Task: estimate the r²SCAN result for ZnIn2GeN4 (I-42m) (remark: doubtful).
Answer: phonon thermal conductivity along the c-axis at 300 K 39.45 W/(m K)

Q: What does LAK give for hexagonal Hf₂GeN (P6₃/mmc, #194) (+2.4% equibiaxial strain in (0001))?
A: The electronic density of states near the Fermi level (within about 0.2 eV) is 0.376 states/eV per atom and the mean biaxial stress (tension positive) is 4.808 GPa.

Task: estimate the HSE result for Sc2SiGeO7 (Cm) (-2.25% biaxial strain in the (001) plane).
Answer: computed E_g 6.58 eV

Q: What does SevenNet-l3i5 (machine-learned potential) give for tetragonal VGeW (I4mm, #107)?
A: The G_VRH is 43.20 GPa, the Hill-averaged Young's modulus is 119.6 GPa, the elastic constant C11 is 257.9 GPa, the elastic constant C12 is 204.9 GPa, the elastic constant C13 is 148.7 GPa and the elastic constant C33 is 159.1 GPa.